Simulation summary

Task: estimate the revPBE+D3 result for inverse spinel NiFe2O4 (Imma) (remark: D3 may have made this false; the same as without the splitting, since it is a metal in revPBE+D3).
Answer: ω_max(Γ) with LO-TO splitting 618 cm-1

Q: What does PBE+D3 give for tetragonal TbPO₄?
A: The ω_max(Γ) with LO-TO splitting is 1149 cm-1.

Q: What does revPBE+D3 give for B1 CaS?
A: The ω_max(Γ) with LO-TO splitting is 357 cm-1 and the ω_LO(Γ) is 357 cm-1.
In the lab, CaS (Fm-3m) shows a zone-centre LO phonon of 342 cm⁻¹.

Q: What does LAK give for 312 MAX phase Ti₃GeC₂ (remark: the same as without the splitting, since it is a metal in LAK)?
A: The ω_max(Γ) with LO-TO splitting is 672 cm-1.